Calculated properties

RbCd18Zn17Se35Cl [Pm] by HSEsol → density 5.47 g cm⁻³, formation energy with respect to competing phases 43 meV atom⁻¹
Ca7Pt3 [P6_3mc] by LDA → density 5.49 g cm⁻³, formation energy with respect to competing phases 35 meV atom⁻¹, electronic DOS g(EF) 0.47 per eV per atom
W9FeAl [R3m] by r2SCAN → density 16.96 g cm⁻³, formation energy with respect to competing phases 92 meV atom⁻¹, cohesive energy 7.22 eV/atom, electronic DOS g(EF) 0.34 per eV per atom
DyRuSi2 [Pbcm] by r2SCAN → density 7.57 g cm⁻³, formation energy with respect to competing phases 7 meV atom⁻¹, electronic DOS g(EF) 0.47 per eV per atom
Mg2Hf3N2 [R-3m] by r2SCAN → density 8.94 g cm⁻³, formation energy with respect to competing phases 81 meV atom⁻¹, cohesive energy 5.65 eV/atom, electronic DOS g(EF) 0.50 per eV per atom
cinnabar (mercury(II) sulfide) [P3_121] by r²SCAN+rVV10 → density 8.11 g cm⁻³, formation energy with respect to competing phases -158 meV atom⁻¹, cohesive energy 2.15 eV/atom; vs experiment: density 8.09 g/cm³ (red, 298 K); HgS (phase not stated): cohesive energy 398.3 kJ/mol (enthalpy of atomisation at 298 K)
beta-germanium(IV) selenide [P2_1/c] by r²SCAN+rVV10 → density 4.34 g cm⁻³, formation energy with respect to competing phases 9 meV atom⁻¹, cohesive energy 3.45 eV/atom; vs experiment: density 4.39 g/cm³ (layered, α-GeS2 type); GeSe2 (phase not stated): cohesive energy 3.14 eV per atom (heats of formation)
InTaO2 [P6_3/mmc] by r²SCAN+rVV10 → density 10.08 g cm⁻³, formation energy with respect to competing phases 122 meV atom⁻¹, cohesive energy 6.25 eV/atom, electronic DOS g(EF) 0.29 per eV per atom
NaSm2IrO6 [P2_1/c] by r2SCAN → density 8.04 g cm⁻³, formation energy with respect to competing phases 4 meV atom⁻¹
ZnZr2Ti2N3 [P6_3/mmc], spin polarisation off by r2SCAN → density 6.31 g cm⁻³, cohesive energy 6.01 eV/atom, electronic DOS g(EF) 0.435 per eV per atom
NaAc3GeTe3 [I4_132] by r²SCAN+rVV10 → density 6.63 g cm⁻³, formation energy with respect to competing phases -6 meV atom⁻¹, cohesive energy 4.58 eV/atom
In2(CN2)3 [Pnnm] by r2SCAN → density 3.85 g cm⁻³, cohesive energy 5.12 eV/atom
Ti2OsIr2Ge2 [I-42d] by r2SCAN → density 12.56 g cm⁻³, formation energy with respect to competing phases 19 meV atom⁻¹, cohesive energy 6.34 eV/atom
Ba5Ga2 [Ibam] by PBEsol → density 5.03 g cm⁻³, formation energy with respect to competing phases 33 meV atom⁻¹, electronic DOS g(EF) 0.40 per eV per atom
Ca3Hf2O7 [Cmc2_1] by r2SCAN → density 6.14 g cm⁻³, formation energy with respect to competing phases 20 meV atom⁻¹, cohesive energy 6.82 eV/atom
Ti2Cd2O [P-3m1] by r2SCAN → density 7.26 g cm⁻³, formation energy with respect to competing phases 88 meV atom⁻¹, cohesive energy 3.97 eV/atom, electronic DOS g(EF) 0.33 per eV per atom
TlBa6Lu2Ta3O18 [I4/m] by r2SCAN → density 8.24 g cm⁻³, formation energy with respect to competing phases -1 meV atom⁻¹
Ti2Pd2In [P4/mbm] by PBEsol → density 8.49 g cm⁻³, electronic DOS g(EF) 1.04 per eV per atom
TlPaO3 [Fd-3m] by r2SCAN → density 8.43 g cm⁻³, cohesive energy 6.32 eV/atom
BiV3O9 [C222_1] by r2SCAN → density 4.22 g cm⁻³, formation energy with respect to competing phases 45 meV atom⁻¹, cohesive energy 5.49 eV/atom
Ti30N31 [P3m1] by r2SCAN → density 5.37 g cm⁻³, formation energy with respect to competing phases 37 meV atom⁻¹, cohesive energy 6.62 eV/atom, electronic DOS g(EF) 0.39 per eV per atom
Gd9BiO15 [P-1] by r2SCAN → density 8.24 g cm⁻³, formation energy with respect to competing phases 51 meV atom⁻¹, cohesive energy 6.68 eV/atom
Na2HfMoO6 [P2_1/c] by r2SCAN → density 5.88 g cm⁻³, formation energy with respect to competing phases 88 meV atom⁻¹, cohesive energy 5.75 eV/atom
KHf12B16Bi7 [R3m] by r²SCAN+rVV10 → density 10.93 g cm⁻³, formation energy with respect to competing phases 52 meV atom⁻¹, cohesive energy 6.32 eV/atom, electronic DOS g(EF) 0.19 per eV per atom